Simulation summary

We ran r2SCAN on TaMoS3Se (space group Cm) and found that its average DOS within approximately ±0.2 eV of the Fermi level is 0.478 states/eV per atom.
We ran OFR2 on Heusler ThAu2In (remark: doubtful) and found that its average DOS within approximately ±0.2 eV of the Fermi level is 0.447 states/eV per atom and its mean Fermi speed is 8.294 10⁵ m/s.
We ran PBEsol on the (100) face of lanthanum ytterbium oxide perovskite (t_film = 9.0 Å) and found that its average DOS within approximately ±0.2 eV of the Fermi level is 2.719 states/eV per atom.
We ran rMS-RPBEl on the (001) face of CrAl12 (space group Im-3) (t_film = 3.7 Å) and found that its average DOS within approximately ±0.2 eV of the Fermi level is 0.446 states/eV per atom, its spin polarisation in the vicinity of the Fermi level is -25.59 % and its maximum local spin moment is 3.447 μ_B.
When a film with its surfaces parallel to the (001) planes of MgLa3Al (~11 Å thick ({110} of the parent tetragonal lattice), outermost La replaced by Lu) is calculated with HSEsol, the average DOS within approximately ±0.2 eV of the Fermi level is 0.732 states/eV per atom.
We ran PBEsol on the (010) face of Sc3RhCo2Ge3 (space group Amm2) (t_film = 11.0 Å) and found that its average DOS within approximately ±0.2 eV of the Fermi level is 0.827 states/eV per atom.
When a film with its surfaces parallel to the (10-10) planes of Y2RhGa3 (thickness: approx. 14 Å, indexing: ordered cell) is calculated with r2SCAN, the average DOS within approximately ±0.2 eV of the Fermi level is 0.411 states/eV per atom.
When the (100) surface of ErPt (space group Pnma) (3.5 Å film) is calculated with PBEsol, the average DOS within approximately ±0.2 eV of the Fermi level is 3.894 states/eV per atom, the spin polarisation in the vicinity of the Fermi level is -88.48 % and the maximum local spin moment is 2.497 μ_B.